tetragonal P42/nmc HfO2 (100) film sandwiched between W(110) electrodes under short-circuit conditions, 8 cation planes thick, clamped to the polar phase's lattice, pseudocubic indices, fourfold axis in the plane along the polar phase's long axis, bcc W strained to fit the film, abrupt single-domain model by LDA on r2SCAN+rVV10 geometries (remark: the same calculation in HSE06 missed its lab check) => electron barrier (mean of both interfaces) 1.06 eV, hole barrier (mean of both interfaces) 3.37 eV
shorted BaTiO3-based FeCAP (P4mm phase, (001) orientation) with Pt(001) electrodes, 17 cation planes thick, ending in BaO, at -3% biaxial strain, fcc Pt strained to fit the film, single domain by PBEsol on r2SCAN+rVV10 geometries (remark: the same calculation in HSE06 missed its lab check; an interface reacted) => electron barrier (interface that the polarization points away from) 0.36 eV, electron barrier (interface that the polarization points toward) 0.65 eV, hole barrier (interface that the polarization points away from) 1.53 eV, hole barrier (interface that the polarization points toward) 1.24 eV
zero-bias MIM junction of FE Hf0.5Zr0.5O2(001) (Pca2_1) with Mo(110) on both sides, 8 cation planes thick, ordered alloy, bcc Mo strained to fit the film, abrupt single-domain model, polarization counted from cubic fluorite, with 1 O added for each outermost cation at its top interface, polarized away from the top interface by RPBE on r2SCAN+rVV10 geometries (remark: the same calculation in HSE06 missed its lab check) => electron barrier (interface that the polarization points away from) 1.71 eV, electron barrier (interface that the polarization points toward) 1.22 eV, hole barrier (interface that the polarization points away from) 2.43 eV, hole barrier (interface that the polarization points toward) 2.92 eV
short-circuited VN(111)/Hf0.5Zr0.5O2(001)/VN(111) capacitor with a polar Pca2_1 film and V-terminated electrodes, 8 cation planes thick, ordered alloy, rock-salt VN strained to fit the film, abrupt single-domain model, polarization counted from cubic fluorite by LDA on r2SCAN+rVV10 geometries (remark: the same calculation in HSE06 missed its lab check) => electron barrier (interface that the polarization points away from) 1.01 eV, electron barrier (interface that the polarization points toward) 1.32 eV, hole barrier (interface that the polarization points away from) 2.99 eV, hole barrier (interface that the polarization points toward) 2.68 eV
shorted PbTiO3-based FeCAP (P4mm phase, (001) orientation) with Pt(001) electrodes, 17 cation planes thick, ending in TiO2, fcc Pt strained to fit the film, abrupt single-domain model, with Zr in place of all the outermost cations at its top interface, polarized away from the top interface by TASK on r2SCAN+rVV10 geometries (remark: the same calculation in HSE06 missed its lab check) => electron barrier (interface that the polarization points away from) 0.69 eV, electron barrier (interface that the polarization points toward) 0.71 eV, hole barrier (interface that the polarization points away from) 1.87 eV, hole barrier (interface that the polarization points toward) 1.85 eV
a shorted capacitor of tetragonal (P4mm) BaTiO3 (001) between Ru-ended RuAl(001) electrodes, 17 cation planes thick, ending in TiO2, CsCl-type RuAl strained to fit the film, abrupt single-domain model by RPBE on r2SCAN+rVV10 geometries (remark: the same calculation in HSE06 missed its lab check; the electrode is strained by up to 5.9%; carriers spilled into the film in r2SCAN+rVV10, so barriers and fields reflect a pinned band edge, not the interface) => electron barrier (interface that the polarization points away from) 0.49 eV, electron barrier (interface that the polarization points toward) -0.15 eV, hole barrier (interface that the polarization points away from) 1.40 eV, hole barrier (interface that the polarization points toward) 2.04 eV
zero-bias MIM junction of FE Hf0.5Zr0.5O2(111) (Pca2_1) with Ru(0001) on both sides, 6 cation planes thick, ordered alloy, hcp Ru strained to fit the film, abrupt single-domain model, polarization counted from cubic fluorite, with La in place of all the outermost cations and 1/2 O removed for each outermost cation at its top interface, polarized away from the top interface by LDA on r2SCAN+rVV10 geometries (remark: the same calculation in HSE06 missed its lab check) => electron barrier (interface that the polarization points away from) 2.11 eV, electron barrier (interface that the polarization points toward) 1.63 eV, hole barrier (interface that the polarization points away from) 1.83 eV, hole barrier (interface that the polarization points toward) 2.30 eV
shorted ferroelectric capacitor with P4mm PbTiO3(001) meeting the terminal Rh plane of RhAl(001) at both interfaces, 16 cation planes thick, ending in TiO2 below and PbO above, CsCl-type RhAl strained to fit the film, abrupt single-domain model, polarized away from the top interface by RPBE on r2SCAN+rVV10 geometries (remark: the same calculation in HSE06 missed its lab check; the electrode is strained by up to 7.8%; carriers spilled into the film in r2SCAN+rVV10, so barriers and fields reflect a pinned band edge, not the interface) => electron barrier (interface that the polarization points away from) 0.72 eV, electron barrier (interface that the polarization points toward) -0.35 eV, hole barrier (interface that the polarization points away from) 1.01 eV, hole barrier (interface that the polarization points toward) 2.08 eV
short-circuited WN(0001)/ZrO2(001)/WN(0001) capacitor with a polar Pca2_1 film and N-terminated electrodes, 8 cation planes thick, NiAs-type WN strained to fit the film, abrupt single-domain model, polarization counted from cubic fluorite by self-consistent HSE06 on r2SCAN+rVV10 geometries (remark: the same calculation in HSE06 missed its lab check; the electrode is strained by up to 6.8%; an electrode reconstructed; a hybrid is unreliable in the metal) => electron barrier (interface that the polarization points away from) 1.78 eV, electron barrier (interface that the polarization points toward) 3.53 eV, hole barrier (interface that the polarization points away from) 3.80 eV, hole barrier (interface that the polarization points toward) 2.05 eV
zero-bias MIM junction of FE Hf0.5Zr0.5O2(001) (Pca2_1) with W(110) on both sides, 8 cation planes thick, ordered alloy, bcc W strained to fit the film, abrupt single-domain model, polarization counted from cubic fluorite, with Ti in place of all the outermost cations at its top interface, polarized away from the top interface by TASK on r2SCAN+rVV10 geometries (remark: the same calculation in HSE06 missed its lab check) => electron barrier (interface that the polarization points away from) 2.18 eV, electron barrier (interface that the polarization points toward) 2.33 eV, hole barrier (interface that the polarization points away from) 3.20 eV, hole barrier (interface that the polarization points toward) 3.05 eV
tetragonal (P4mm) BaTiO3(001) sandwiched between RuO2-terminated SrRuO3(001) electrodes under short-circuit conditions, 17 cation planes thick, ending in BaO, cubic perovskite SrRuO3 strained to fit the film, abrupt single-domain model by LDA on r2SCAN+rVV10 geometries (remark: the same calculation in HSE06 missed its lab check; sensitive to spin; a band edge may be pinned at the Fermi level) => electron barrier (interface that the polarization points away from) 0.74 eV, electron barrier (interface that the polarization points toward) 0.05 eV, hole barrier (interface that the polarization points away from) 1.02 eV, hole barrier (interface that the polarization points toward) 1.70 eV
tetragonal (P4mm) PbTiO3(001) sandwiched between SrO-terminated SrMoO3(001) electrodes under short-circuit conditions, 17 cation planes thick, ending in TiO2, cubic perovskite SrMoO3 strained to fit the film, abrupt single-domain model by HSE06 band edges on the r2SCAN+rVV10 line-up (remark: this method missed its lab check; sensitive to the k-mesh; carriers spilled into the film in r2SCAN+rVV10, so barriers and fields reflect a pinned band edge, not the interface) => electron barrier (interface that the polarization points away from) 1.03 eV, electron barrier (interface that the polarization points toward) -0.09 eV, hole barrier (interface that the polarization points away from) 1.82 eV, hole barrier (interface that the polarization points toward) 2.95 eV
short-circuited SrRuO3(001)/wurtzite AlN(0001)/SrRuO3(001) capacitor with SrO-terminated electrodes, 8 cation planes thick, cubic perovskite SrRuO3 strained to fit the film, abrupt single-domain model by HSE06 band edges on the r2SCAN+rVV10 line-up (remark: this method missed its lab check; an electrode reconstructed; carriers spilled into the film in r2SCAN+rVV10, so barriers and fields reflect a pinned band edge, not the interface) => electron barrier (interface that the polarization points away from) 5.16 eV, electron barrier (interface that the polarization points toward) 0.19 eV, hole barrier (interface that the polarization points away from) 0.31 eV, hole barrier (interface that the polarization points toward) 5.28 eV
short-circuited RhAl(001)/wz-Al0.67Sc0.33N(0001)/RhAl(001) heterostructure with each electrode terminated by its Rh plane, 8 cation planes thick, ordered alloy with zigzag chains of the rarer cation, CsCl-type RhAl strained to fit the film, abrupt single-domain model by RPBE on r2SCAN+rVV10 geometries (remark: the same calculation in HSE06 missed its lab check; the electrode is strained by up to 5.3%) => electron barrier (interface that the polarization points away from) 1.65 eV, electron barrier (interface that the polarization points toward) 0.79 eV, hole barrier (interface that the polarization points away from) 1.06 eV, hole barrier (interface that the polarization points toward) 1.92 eV
short-circuited TaN(111)/ZrO2(001)/TaN(111) capacitor with a polar Pca2_1 film and Ta-terminated electrodes, 8 cation planes thick, rock-salt TaN strained to fit the film, abrupt single-domain model, polarization counted from cubic fluorite by LDA on r2SCAN+rVV10 geometries (remark: the same calculation in HSE06 missed its lab check; an electrode reconstructed) => electron barrier (interface that the polarization points away from) 0.69 eV, electron barrier (interface that the polarization points toward) 1.20 eV, hole barrier (interface that the polarization points away from) 3.13 eV, hole barrier (interface that the polarization points toward) 2.61 eV
zero-bias MIM junction of FE Hf0.5Zr0.5O2(001) (Pca2_1) with Pt(110) on both sides, 8 cation planes thick, ordered alloy, fcc Pt strained to fit the film, abrupt single-domain model, polarization counted from cubic fluorite by PBEsol with a finer k-mesh on r2SCAN+rVV10 geometries (remark: the same calculation in HSE06 missed its lab check; the electrode is strained by up to 5.7%; an electrode reconstructed) => electron barrier (interface that the polarization points away from) 2.27 eV, electron barrier (interface that the polarization points toward) 2.73 eV, hole barrier (interface that the polarization points away from) 1.77 eV, hole barrier (interface that the polarization points toward) 1.31 eV
shorted BaTiO3-based FeCAP (P4mm phase, (001) orientation) with Al(001) electrodes, 16 cation planes thick, ending in TiO2 below and BaO above, fcc Al strained to fit the film, abrupt single-domain model, polarized away from the top interface by spin-polarized r2SCAN+rVV10 on geometries relaxed without spin (remark: the same calculation in HSE06 missed its lab check; an electrode reconstructed; carriers spilled into the film in r2SCAN+rVV10, so barriers and fields reflect a pinned band edge, not the interface) => electron barrier (interface that the polarization points away from) -0.40 eV, electron barrier (interface that the polarization points toward) -0.13 eV, hole barrier (interface that the polarization points away from) 2.62 eV, hole barrier (interface that the polarization points toward) 2.34 eV
short-circuited ZrB2(0001)/Hf0.5Zr0.5O2(001)/ZrB2(0001) capacitor with a polar Pca2_1 film and Zr-terminated electrodes, 8 cation planes thick, ordered alloy, AlB2-type ZrB2 strained to fit the film, abrupt single-domain model, polarization counted from cubic fluorite by LDA on r2SCAN+rVV10 geometries (remark: the same calculation in HSE06 missed its lab check; the film became distorted at an interface) => electron barrier (interface that the polarization points away from) 0.71 eV, electron barrier (interface that the polarization points toward) 0.41 eV, hole barrier (interface that the polarization points away from) 3.26 eV, hole barrier (interface that the polarization points toward) 3.57 eV
tetragonal (P4mm) PbZr0.5Ti0.5O3(001) sandwiched between SrO-terminated SrNbO3(001) electrodes under short-circuit conditions, 17 cation planes thick, ending in (Zr,Ti)O2, ordered alloy, cubic perovskite SrNbO3 strained to fit the film, abrupt single-domain model by PBEsol with a finer k-mesh on r2SCAN+rVV10 geometries (remark: the same calculation in HSE06 missed its lab check; sensitive to the k-mesh; carriers spilled into the film in r2SCAN+rVV10, so barriers and fields reflect a pinned band edge, not the interface) => electron barrier (interface that the polarization points away from) 0.47 eV, electron barrier (interface that the polarization points toward) -0.39 eV, hole barrier (interface that the polarization points away from) 1.93 eV, hole barrier (interface that the polarization points toward) 2.79 eV
short-circuited TiN(111)/Hf0.5Zr0.5O2(001)/TiN(111) capacitor with a polar Pca2_1 film and Ti-terminated electrodes, 6 cation planes thick, ordered alloy, rock-salt TiN strained to fit the film, abrupt single-domain model, polarization counted from cubic fluorite by PBEsol on r2SCAN+rVV10 geometries (remark: the same calculation in HSE06 missed its lab check; the film is so thin that its interfaces distort its middle; the film became distorted at an interface) => electron barrier (interface that the polarization points away from) 0.66 eV, electron barrier (interface that the polarization points toward) 0.36 eV, hole barrier (interface that the polarization points away from) 3.29 eV, hole barrier (interface that the polarization points toward) 3.59 eV
short-circuited SrVO3(001)/wurtzite AlN(0001)/SrVO3(001) capacitor with VO2-terminated electrodes, 8 cation planes thick, cubic perovskite SrVO3 strained to fit the film, abrupt single-domain model by spin-polarized r2SCAN+rVV10 on geometries relaxed without spin (remark: the same calculation in HSE06 missed its lab check; an electrode reconstructed; sensitive to spin) => electron barrier (interface that the polarization points away from) 3.64 eV, electron barrier (interface that the polarization points toward) 2.05 eV, hole barrier (interface that the polarization points away from) 1.24 eV, hole barrier (interface that the polarization points toward) 2.83 eV
tetragonal (P4mm) KNbO3(001) sandwiched between IrO2-terminated SrIrO3(001) electrodes under short-circuit conditions, 17 cation planes thick, ending in KO, cubic perovskite SrIrO3 strained to fit the film, abrupt single-domain model by LDA on r2SCAN+rVV10 geometries (remark: the same calculation in HSE06 missed its lab check; sensitive to spin; a band edge may be pinned at the Fermi level) => electron barrier (interface that the polarization points away from) 0.94 eV, electron barrier (interface that the polarization points toward) 0.11 eV, hole barrier (interface that the polarization points away from) 0.57 eV, hole barrier (interface that the polarization points toward) 1.40 eV
short-circuited HfN(111)/wz-GaN(0001)/HfN(111) heterostructure with each electrode terminated by its Hf plane, 8 cation planes thick, rock-salt HfN strained to fit the film, single domain by r2SCAN+rVV10 (remark: the same calculation in HSE06 missed its lab check; an interface reacted; a band edge is near the Fermi level in r2SCAN+rVV10, so carriers may spill into the film; in GaN, electron barriers came out too high and hole barriers too low) => electron barrier (interface that the polarization points away from) 1.34 eV, electron barrier (interface that the polarization points toward) 0.09 eV, hole barrier (interface that the polarization points away from) 1.00 eV, hole barrier (interface that the polarization points toward) 2.25 eV
short-circuited ZrN(111)/Hf0.5Zr0.5O2(001)/ZrN(111) capacitor with a polar Pca2_1 film and Zr-terminated electrodes, 8 cation planes thick, ordered alloy, rock-salt ZrN strained to fit the film, abrupt single-domain model, polarization counted from cubic fluorite by RPBE on r2SCAN+rVV10 geometries (remark: the same calculation in HSE06 missed its lab check; the electrode is strained by up to 6.7%; a band edge is near the Fermi level in r2SCAN+rVV10, so carriers may spill into the film) => electron barrier (interface that the polarization points away from) 0.76 eV, electron barrier (interface that the polarization points toward) 0.15 eV, hole barrier (interface that the polarization points away from) 3.37 eV, hole barrier (interface that the polarization points toward) 3.98 eV
a shorted capacitor of tetragonal (P4mm) BaTiO3 (001) between Cr(001) electrodes, 16 cation planes thick, ending in TiO2 below and BaO above, bcc Cr strained to fit the film, single domain, polarized away from the top interface by LDA on r2SCAN+rVV10 geometries (remark: the same calculation in HSE06 missed its lab check; an interface reacted; carriers spilled into the film in r2SCAN+rVV10, so barriers and fields reflect a pinned band edge, not the interface) => electron barrier (interface that the polarization points away from) -0.47 eV, electron barrier (interface that the polarization points toward) -0.02 eV, hole barrier (interface that the polarization points away from) 2.26 eV, hole barrier (interface that the polarization points toward) 1.81 eV
shorted MIM capacitor with a wurtzite AlN(0001) dielectric and Mo(110) electrodes, 8 cation planes thick, bcc Mo strained to fit the film, abrupt single-domain model by HSE06 band edges on the r2SCAN+rVV10 line-up (remark: this method missed its lab check) => electron barrier (interface that the polarization points away from) 2.38 eV, electron barrier (interface that the polarization points toward) 3.01 eV, hole barrier (interface that the polarization points away from) 3.31 eV, hole barrier (interface that the polarization points toward) 2.67 eV
a shorted capacitor of wurtzite Al0.67Sc0.33N (0001) between Pt(111) electrodes, 8 cation planes thick, ordered alloy with zigzag chains of the rarer cation, at +2% biaxial strain, fcc Pt strained to fit the film, abrupt single-domain model by RPBE on r2SCAN+rVV10 geometries (remark: the same calculation in HSE06 missed its lab check) => electron barrier (interface that the polarization points away from) 1.40 eV, electron barrier (interface that the polarization points toward) 1.50 eV, hole barrier (interface that the polarization points away from) 1.05 eV, hole barrier (interface that the polarization points toward) 0.95 eV
shorted capacitor of polar (Pca21) Hf0.5Zr0.5O2 (001) on Ti-ended TiN(111) and under W(110), 8 cation planes thick, ordered alloy, rock-salt TiN and bcc W strained to fit the film, abrupt single-domain model, polarization counted from cubic fluorite, polarized away from the top interface by HSE06 band edges on the r2SCAN+rVV10 line-up (remark: this method missed its lab check; the film became distorted at an interface) => electron barrier (interface that the polarization points away from) 1.76 eV, electron barrier (interface that the polarization points toward) 0.91 eV, hole barrier (interface that the polarization points away from) 3.96 eV, hole barrier (interface that the polarization points toward) 4.81 eV
shorted MIM capacitor with a wurtzite AlN(0001) dielectric and W(111) electrodes, 8 cation planes thick, bcc W strained to fit the film, abrupt single-domain model by PBEsol on r2SCAN+rVV10 geometries (remark: the same calculation in HSE06 missed its lab check) => electron barrier (interface that the polarization points away from) 2.28 eV, electron barrier (interface that the polarization points toward) 2.09 eV, hole barrier (interface that the polarization points away from) 1.93 eV, hole barrier (interface that the polarization points toward) 2.12 eV
short-circuited VN(111)/wz-Al0.67Sc0.33N(0001)/VN(111) heterostructure with each electrode terminated by its V plane, 8 cation planes thick, ordered alloy with zigzag chains of the rarer cation, rock-salt VN strained to fit the film, abrupt single-domain model by PBEsol with a finer k-mesh on r2SCAN+rVV10 geometries (remark: the same calculation in HSE06 missed its lab check; an electrode reconstructed) => electron barrier (interface that the polarization points away from) 0.58 eV, electron barrier (interface that the polarization points toward) 1.28 eV, hole barrier (interface that the polarization points away from) 2.26 eV, hole barrier (interface that the polarization points toward) 1.55 eV
short-circuited MoN(0001)/ZrO2(001)/MoN(0001) capacitor with a polar Pca2_1 film and N-terminated electrodes, 8 cation planes thick, NiAs-type MoN strained to fit the film, abrupt single-domain model, polarization counted from cubic fluorite by PBEsol on r2SCAN+rVV10 geometries (remark: the same calculation in HSE06 missed its lab check; the electrode is strained by up to 7.6%; an electrode reconstructed) => electron barrier (interface that the polarization points away from) 1.42 eV, electron barrier (interface that the polarization points toward) 2.77 eV, hole barrier (interface that the polarization points away from) 2.44 eV, hole barrier (interface that the polarization points toward) 1.09 eV
polar orthorhombic Hf0.5Zr0.5O2(111) thin film (space group Pca2_1) with copper (111) top and bottom electrodes shorted together, 6 cation planes thick, ordered alloy, fcc Cu strained to fit the film, abrupt single-domain model, polarization counted from cubic fluorite by PBEsol on r2SCAN+rVV10 geometries (remark: the same calculation in HSE06 missed its lab check; the electrode is strained by up to 5.7%) => electron barrier (interface that the polarization points away from) 1.44 eV, electron barrier (interface that the polarization points toward) 1.32 eV, hole barrier (interface that the polarization points away from) 2.58 eV, hole barrier (interface that the polarization points toward) 2.71 eV